DFT results

| crystal | case | method | remark | initial-state ΔBE(Ga 1s) vs. the Ga mean in the defect-free film [eV] | initial-state ΔBE(Ga 1s) vs. the same atom without the defect [eV] |
|---|---|---|---|---|---|
| InGaZnO₄ (amorphous, quench rate = 3 K/ps) | Ga atom (bonded to 4 O; 2.80 Å from the defect) at interstitial H (charge -1; as H on metal; nearest metals Zn at 1.6 Å, Zn at 1.8 Å, Ga at 2.8 Å, Ga at 3.0 Å and In at 3.1 Å) | DFT (r2SCAN) | not checked against measurements; a learned potential made the glass; usually not the lowest form at this charge; without the cell's charged background, about 0.2 eV higher per unit of positive charge; with the core hole its sign may differ | 0.26 | -0.01 |
| a-Ga₂O₃ | Ga atom (bonded to 5 O; 3.51 Å from the defect) at an O vacancy (charge 0; the missing O was bonded to 3 Ga; nearest metals Ga at 1.5 Å, Ga at 1.7 Å, Ga at 2.0 Å, Ga at 2.8 Å and Ga at 3.1 Å) | DFT (r2SCAN) | not checked against measurements; a learned potential made the glass; with the core hole its sign may differ | -0.19 | -0.01 |